Simulation summary

## (10-10)-cut slab of B4 (wurtzite, P63mc) ZnO with 6 cationic layers and vacuum on both sides, 2×1 cell, bare, doped with 2 N for O and 1 O vacancy per 34 Å² cell, dopants in the second cation layer
r2SCAN+rVV10 results
remark: not checked against measurements
N solution energy E_sol (NH3 as source, H2O as by-product): 2.803 eV per N
change in vacuum-level offset upon doping (face nearer the dopants minus far face): -0.41 eV